Sr4MgO5 (space group I4/m) / B1WC / calculated direct band gap 4.967 eV
ordered Cd0.5Hg0.5S0.25Te0.75 (space group P3m1), +1% biaxial strain in the (0001) plane / LDA / calculated energy band gap 0.00 eV